Task: estimate the r2SCAN result for Au$_4$GaBi (C2/m, #12).
Answer: electron occupation of the 5d subshell per gold atom 9.7, band center ε_5d − E$_F$ of occupied Au states -4.58 eV, electron occupation of the 4s subshell per gallium atom 1.3, band center ε_4s − E$_F$ of occupied Ga states -7.21 eV, electron occupation of the 4p subshell per gallium atom 2.4 and band center ε_4p − E$_F$ of occupied Ga states -4.31 eV

Q: What does r2SCAN give for Fe$_2$HfSi (Fm-3m, #225)?
A: The electron occupation of the 3d subshell per iron atom is 7.1, the occupied Fe 3d band center relative to the valence band maximum is -1.58 eV, the electron occupation of the 5d subshell per hafnium atom is 3.3, the occupied Hf 5d band center relative to the valence band maximum is -3.00 eV, the electron occupation of the 3p subshell per silicon atom is 3.0 and the occupied Si 3p band center relative to the valence band maximum is -4.19 eV.

Task: estimate the r2SCAN+rVV10 result for C$_{14}$H$_{11}$NO$_4$ (C2/c, #15).
Answer: electron occupation of the 2p subshell per carbon atom 2.6, occupied C 2p band center relative to the valence band maximum -5.37 eV, electron occupation of the 1s subshell per hydrogen atom 0.6, occupied H 1s band center relative to the valence band maximum -6.60 eV, electron occupation of the 2p subshell per oxygen atom 4.5 and occupied O 2p band center relative to the valence band maximum -4.96 eV

Q: What does r2SCAN+rVV10 give for NaSn$_3$P$_3$ (Pmc2$_1$, #26)?
A: The electron occupation of the 5s subshell per tin atom is 1.4, the occupied Sn 5s band center relative to the valence band maximum is -6.95 eV, the electron occupation of the 5p subshell per tin atom is 2.3, the electron occupation of the 3p subshell per phosphorus atom is 3.8 and the occupied P 3p band center relative to the valence band maximum is -2.57 eV.